Computed values

PbThTe3 in Pnma, Na on Pb's site | the study of a defect (r2SCAN+rVV10, against HSE06's band edges) | defect's formation energy in mid-gap, under the growth that favours it: 0.22 eV
orthorhombic BaOHI in Pnma | an optimally tuned hybrid (PBE-based, with a spin-orbit correction) | computed excess of the least direct gap over the band gap, by the optimally tuned hybrid: 0.00 eV
Cu (substrate)/Co1/Ni3/Co1/Rh1/Ag1/Zn1 heterostructure strained by +2% | Quantum ESPRESSO (ultrasoft) | work function: 4.63 eV
10^16.89 cm⁻³ N-doped ZnTe from growth at 1000 °C and anion share 0.31 | VASP (PBEsol) | log10 of the holes per cm³: 18.61 | log10 of the compensating charge per cm³: 14.15 | supersaturation: -0.343 eV